First-principles data

| crystal | symmetry | case | method | remark | workfunction [eV] | lab value |
|---|---|---|---|---|---|---|
| cobalt | Fm-3m | (501) slab, miscut from (100), without reconstruction | GGA-PBEsol | not checked against measurements | 4.57 | Co (fcc, Fm-3m): work function 5 eV |